Simulation summary

crystal & space group & method & remark & ΔE$_{mix}$ vs. R3m Cd$_2$Hg$_3$STe$_4$ and R3m Zn$_2$Hg$_3$STe$_4$ [meV atom⁻¹] \\
\hline
Zn3CdHg6S2Te8 & Cm & GGA-PBEsol & doubtful: the cell and its end members may not have kept one structure & -12.18 \\